| formula | space group | case | method | result |
|---|---|---|---|---|
| CaSnSe$_{2}$ | R$\bar{3}$m | - | LDA | volume per atom 25.5 Å3/atom |
| SrCuAsF | P4/nmm | +2.25% shear strain between [100] and [001] | LDA | DOS within ~0.2 eV of E$_{F}$ 0.379 states/eV per atom |
| In$_{2}$GaSb$_{3}$ | I$\bar{4}$m2 | - | HSE06 | theoretical E$_{g}$ 0.26 eV |
| ordered Mg$_{0.75}$Hg$_{0.25}$O | Pmmm | - | PET-OMAD-S (machine-learned potential) | volume per atom 10.8 Å3/atom |
| Mg$_{2}$CdO$_{3}$ | Immm | - | PBEsol | volume per atom 10.7 Å3/atom |
| Ba$_{6}$Te$_{2}$S$_{3}$Se | C2 | - | PET-OMat-S (machine-learned potential) | volume per atom 37.8 Å3/atom |
| Sc$_{3}$RuAg$_{2}$ | P4/mmm | - | PBEsol | K$_{0}$ 108 GPa |
| ordered CdS$_{0.2}$Se$_{0.4}$Te$_{0.4}$ | R3m | - | HSE06 | volume per atom 24.4 Å3/atom |
| MgScNiCu | F-43m | - | PBEsol | E$_{f}$ -0.25 eV per atom |
| BeZn$_{3}$S$_{2}$Se$_{2}$ | Amm2 | - | PET-OMAD-S (machine-learned potential) | polycrystalline shear modulus in the Voigt-Reuss-Hill approximation 34.73 GPa; isotropic Young's modulus in the Voigt–Reuss–Hill (VRH) scheme 89.70 GPa; polycrystalline Poisson's ratio ν (Hill average) 0.291; polycrystalline longitudinal elastic wave velocity v$_{l}$ 5.076 km s⁻¹; v$_{t}$ (polycrystal) 2.755 km s⁻¹; Θ$_{D}$ (elastic) 340.7 K |
| Pd$_{3}$B | P6$_{3}$22 | - | vdW-DF-cx | DOS within ~0.2 eV of E$_{F}$ 0.345 states/eV per atom |
| In6AlAs7 | I-4m2 | - | AM05 | theoretical E$_{g}$ 0.00 eV |
| Cu$_{2}$GeS$_{2}$Se | Imm2 | under biaxial strain of -1% in the (001) plane | HISS | volume per atom 19.3 Å3/atom |
| MgZn$_{5}$O$_{6}$ | P31m | - | PET-OMAD-S (machine-learned potential) | v$_{t}$ (polycrystal) 2.760 km s⁻¹; Θ$_{D}$ (elastic) 406.4 K |
| Hf$_{3}$SSe$_{5}$ | P31m | - | MS1 | effective mass of electrons 0.49 m0 |
| ZrWGe | P$\bar{6}$2m | - | rev-vdW-DF2 | DOS within ~0.2 eV of E$_{F}$ 1.072 states/eV per atom |
| NbPdSi | P-62m | - | PBEsol | E$_{f}$ -0.71 eV per atom |
| Ta2W3Ru2 | R-3m | - | PBEsol | resistivity ρ at 300 K 67.2 micro-ohm cm |
| MgBeGe$_{2}$Sb$_{4}$ | I$\bar{4}$ | - | r²SCAN | volume per atom 28.4 Å3/atom |
| MgZnO2 | P4/nmm | at 2 GPa | rMS-RPBEl | volume per atom 9.8 Å3/atom |
| Pt$_{2}$AgCu$_{5}$ | I4/mmm | - | PET-OMAD-S (machine-learned potential) | K$_{0}$ 169 GPa |
| Cu2CaGeS4 | I-42m | - | PET-OMAD-S (machine-learned potential) | volume per atom 19.8 Å3/atom |
| Mg$_{2}$SnS$_{3}$ | P$\bar{3}$m1 | - | PBEsol | static relative permittivity 35.7 |
| spinel CdIn2O4 | Fd-3m | -1.2% biaxial strain in the (111) plane | r²SCAN | lowest zone-centre optic mode frequency (negative when imaginary) 80.75 cm-1 |